{"compound": "cobalt silicide (CoSi)", "space_group": "P213", "system": "freestanding nanowire (growth direction [110], diameter 0.42 nm), 8 atoms per repeat, as Co4Si4, in a competing spin state with moments of up to 1.52 μB that sum to 4.69 μB", "method": "RPBE on rescaled r2SCAN geometries", "remark": "partly reconstructed from the ideal cut", "relative energy per 8-atom cell (above its spin state with moments of up to 1.6 μB that sum to 5.57 μB) [eV]": 0.015}
{"compound": "inward C diffusion step at the Al3Sc(111) surface terminated by Al and Sc", "system": "1.1 C atoms/nm², from its most stable site up to 2.15 Å deep to that 2.15 to 4.3 Å deep", "method": "r2SCAN+rVV10 + harmonic transition-state theory on rescaled rev-vdW-DF2 geometries and vibrations", "remark": "not checked against measurements", "log10 of the rate constant in s⁻¹ (200 °C)": -9.9, "log10 of the rate constant in s⁻¹ (300 °C)": -5.9, "log10 of the rate constant in s⁻¹ (400 °C)": -3.0}
{"compound": "dissociative ionization of gas-phase PtF2 by electron impact to give PtF⁺ + F + 2e⁻", "method": "B2GP-PLYP-D3(BJ)//ωB97X-D3(BJ)", "remark": "not checked against measurements; a ground state's spin is unsure", "thermochemical threshold energy at 0 K [eV]": 14.40}
{"compound": "cubic Sc2O3", "system": "P incorporated on the O sublattice", "method": "G₀W₀@r2SCAN + r2SCAN relaxation energies", "remark": "an unsure finite-size correction; the host's gap may be too narrow; not converged with the cell's size; not checked against measurements", "transition level above valence band (+5/+3) [eV]": 2.68}
{"compound": "the gas-phase reaction Al(dmap)I2 → Al(CH3N(CH2)CH3)I2 + CH3CHO", "system": "dmap: 1-dimethylamino-2-propoxide", "method": "rev-vdW-DF2//PBE0-D3(BJ)", "remark": "not checked against measurements", "reaction enthalpy at 298 K [kJ/mol]": 249.2}
{"compound": "Ti", "space_group": "P63/mmc", "system": "I2 stacking fault on (0001), under 2% compressive biaxial strain in the plane", "method": "LDA on r2SCAN geometries", "remark": "not checked against measurements", "fault energy [mJ/m²]": 318}
{"compound": "dissociation of aqueous [Al(C5H7O2)(H2O)4]²⁺ into [Al(C5H7O2)(OH)(H2O)3]⁺ and H⁺", "system": "ligand, in any protonation state: acetylacetonate", "method": "ωB97M-V/SMD//B3LYP-D4 with no outer waters and a literature proton hydration energy", "remark": "this method missed its lab check; the method's mean absolute error on like measurements is 4.1 log units", "pKa at 25 °C": -0.1, "standard Gibbs energy of reaction at 25 °C [kJ/mol]": -0.6}
{"compound": "Cu(acac)2 adsorbed on bare Cu(111)", "system": "coverage 0.67 per nm², intact", "method": "r2SCAN+rVV10", "net Bader charge on the adsorbate [e]": -0.44, "work function change on adsorption [eV]": -1.02, "magnitude of the adsorbate's Hirshfeld spin moment [μB]": 0.31}
{"compound": "Ni-Al compound NiAl", "space_group": "Pm-3m", "system": "S in an interstitial position, most stable site, S taken from S2 gas", "method": "RPBE on rescaled r2SCAN geometries", "remark": "not checked against measurements", "solution energy (without zero-point energy) [eV]": 3.36, "solution energy (with zero-point energy from r2SCAN) [eV]": 3.41}
{"compound": "Ag at the coincidence boundary between Cu (111) and Ti (0001)", "system": "one solute atom per 0.66 nm², matched at 4:3 surface cells, rotated by 30°, Ti strained by -0.6% and -0.6%", "method": "RPBE", "remark": "the same calculation in r2SCAN missed its lab check; an idealized interface, with no sites tried inside the Ti; the conductor would break within itself first", "Rice-Wang change in the work of separation per solute atom (negative if embrittling) (solute on the Cu fracture surface) [eV]": -0.40}
{"compound": "amorphous oxide with a metal composition of In:Ga:Zn = 5:1:3", "system": "O atom (neighbours Zn at 1.98 Å (which has 4 O), In at 2.08 Å (5 O), In at 2.12 Å (5 O)), defect-free, quenched sample 4, 1 eV broadening, energy scale calibrated to ZnO's measured peak", "method": "r2SCAN with a full core hole", "remark": "not checked against measurements; a learned potential made the glass", "peak cross-section of the O K-edge absorption (1st of 4 peaks) [Mb]": 0.89, "peak cross-section of the O K-edge absorption (2nd of 4 peaks) [Mb]": 0.82, "peak cross-section of the O K-edge absorption (3rd of 4 peaks) [Mb]": 0.66, "peak cross-section of the O K-edge absorption (4th of 4 peaks) [Mb]": 0.41}
{"compound": "decomposition of adsorbed Al(CH3)2F to adsorbed Al(CH3)F and adsorbed CH3 on the Mo(111) surface", "method": "rev-vdW-DF2", "remark": "this method puts whole depositions too far uphill", "reaction energy (each species adsorbed separately) [eV]": 0.13}
{"compound": "diamond(100)-(2×1), with one H on each dimer atom", "system": "band of the bend of CH bonded to three C (the lower in wavenumber of 2 such; 8 modes per cell), 1.0 nm² cell", "method": "r2SCAN+rVV10", "remark": "less sure, as it couples to atoms that were held", "harmonic wavenumber of the band's lowest mode [cm-1]": 1130, "harmonic wavenumber of the band's highest mode [cm-1]": 1155}
{"compound": "H_i in a melt-quenched a-InGaZnO4 model, dT/dt = -3 K/ps during the quench", "system": "168-atom sample no. 2, Fermi level at the conduction band minimum, against ½H2", "method": "HSE06 hybrid DFT", "remark": "a learned potential made the glass; not checked against measurements", "formation energy at the most stable site (charge +1) [eV]": -0.97, "formation energy at the most stable site (charge -1, counting only the hydride at -1) [eV]": 0.92, "formation energy at the most stable site (charge -1, as a hydroxyl beside two trapped electrons) [eV]": 0.49}
{"compound": "reaction [MoO2F(OH)(H2O)2](aq) ⇌ [MoO3F(H2O)]⁻(aq) + H2O + H⁺(aq)", "method": "r2SCAN-D4/SMD//B3LYP-D4 with no outer waters and a literature proton hydration energy", "remark": "the same calculation in ωB97M-V/SMD missed its lab check; the method's mean absolute error on like measurements is 4.0 log units", "pKa at 25 °C": 1.5}
{"compound": "interstitial H2O (molecular or as 2 OH) in a-In-Ga-Zn-O with In:Ga:Zn = 1:2:1", "system": "at a site beside a void where it rests at charge 0 as two hydroxyls, with O bonded to In at 2.12 Å, In at 2.13 Å, and O bonded to Ga at 1.92 Å, Ga at 1.99 Å, Fermi level at the conduction band minimum, against water vapour", "method": "HSE06 hybrid DFT", "remark": "a learned potential made the glass; not checked against measurements, and a related check on crystals missed; without dispersion; one site in one model; includes a lasting rearrangement of the glass", "formation energy (charge 0) [eV]": -1.23}
{"compound": "gaseous InPhCl2", "system": "name: dichloro(phenyl)indium", "method": "ωB97X-D3(BJ)", "Hirshfeld charge on the In atom [e]": 0.62, "Hirshfeld charge on the phenyl ligand [e]": -0.07, "Hirshfeld charge on each Cl atom [e]": -0.27}
{"compound": "bare monoclinic HfO2(-111)", "system": "C atom (in C6H16NSi; bonded to H, N and 2 C; one of 2 alike) of reacted SiH3(NiPr2) (split into C6H16NSi (on O) and H (on Hf)), coverage 0.76 per nm²", "method": "HSE06 ΔSCF on r2SCAN+rVV10 geometries", "remark": "its lab check passed, but had no case like this; other products may be lower", "core-level C 1s binding energy (from the vacuum level of the adsorbate-free surface, calibrated to one measured line) [eV]": 291.20}
{"compound": "an O vacancy holding one H in amorphous In-Zn oxide (In:Zn = 2:1)", "system": "charge -1, with H bonded to Zn at 1.56 Å, In at 1.99 Å, In at 2.36 Å, and 2.53 Å from the nearest O", "method": "r2SCAN meta-GGA", "remark": "a learned potential made the glass; this method's wavenumbers just missed their lab check", "highest harmonic wavenumber of H [cm-1]": 1747, "Bader charge of H [e]": -0.43}
{"compound": "free-standing ZrO2 slab (parent phase: polar orthorhombic Pca21, orientation: (100), cation layers: 6)", "system": "polar axis c, with 4 H2O taken up on each face per 26 Å² cell", "method": "HSE06 on r2SCAN+rVV10 geometries", "remark": "the same calculation in r2SCAN+rVV10 missed its lab check", "surface energy (mean of both faces, relative to the crystal and free H2O at 0 K) [J/m²]": -0.7, "energy change from the bare film (per H2O taken up, negative if favorable) [eV]": -0.826}
{"compound": "zinc oxide (ZnO)", "system": "Na incorporated on the Zn sublattice next to an O vacancy, charge -1", "method": "r2SCAN meta-GGA", "remark": "such values missed their lab check, which had only other elements", "initial-state Zn 2p binding-energy shift from the perfect crystal (mean over 3 atoms 2.3 Å from the defect's centre) [eV]": 0.57, "initial-state Zn 2p binding-energy shift from the perfect crystal (mean over 2 atoms 3.4 Å from the defect's centre) [eV]": -0.46, "initial-state Zn 2p binding-energy shift from the perfect crystal (mean over 2 atoms 4.1 Å from the defect's centre) [eV]": -0.48}
{"compound": "clean (100) surface of TiN", "system": "N atom (bonded to 2 H and C, and to Ti of the surface) of intact adsorbed BuNH2, coverage 0.86 per nm²", "method": "r2SCAN on r2SCAN+rVV10 geometries", "remark": "the hole is probably overscreened in this small cell", "Bader charge of N (with the core hole, counting its charge) [e]": -1.39, "adsorbate's gain of Bader electrons with the core hole (which overstates the charge transfer)": 0.67}
{"compound": "SiO2 on Si0.5Ge0.5(001) coherently strained to Si", "system": "Si dangling bond (backed by two Si and one Ge, a centre of the Pb family) with B in place of the Si near the interface, 0.9 Å into the Si0.5Ge0.5 from interface 1", "method": "HISS", "remark": "one site in one model; shallow levels aren't counted", "stable charge with the Fermi level at the VBM of Si0.5Ge0.5 [e]": 0.00, "stable charge with the Fermi level at the CBM of Si0.5Ge0.5 [e]": -1}
{"compound": "gaseous SiH3(NMe2)⁺", "system": "doublet, cation of: (dimethylamino)silane", "method": "ωB97X-D3(BJ)", "Si-H distance (center to ligand) [Å]": 1.476, "Si-N distance [Å]": 1.838, "smallest H-Si-H angle [degrees]": 114, "largest H-Si-H angle [degrees]": 115, "smallest H-Si-N angle [degrees]": 103, "largest H-Si-N angle [degrees]": 105}